DFT results

| formula | system | functional | remark | co-adsorption energy of both molecules before reaction (negative if bound) [eV] |
|---|---|---|---|---|
| β-Si3N4(0001) with surface group densities of 6.0 nm⁻² for NH2 and 6.0 nm⁻² for NH | etch step (*N)2(*NH)GeF + HF(g) + H2O(g) → (*N)2GeF2···*NH2 + H2O(g) (HF adding across the Ge-N back bond (to *NH), with H2O as the proton's relay; Ge in place of the reacting Si atom), lateral cell size: 1.50 nm² | r²SCAN+rVV10 | not checked against measurements; a proton is already shared or passed in the adsorbed state | -1.40 |